First-principles data

Crystal, System, Method, Remark, "IE of occupied level 18, numbered from the top with degenerate levels merged [eV]", "IE of occupied level 19, numbered from the top with degenerate levels merged [eV]", "IE of occupied level 20, numbered from the top with degenerate levels merged [eV]", "IE of occupied level 21, numbered from the top with degenerate levels merged [eV]"
gaseous SePh2, name: diphenylselenium, G0W0@ωB97X-D3(BJ)//ωB97X-D3(BJ), not checked against measurements, 21.4, 23.6, 24.2, 26.4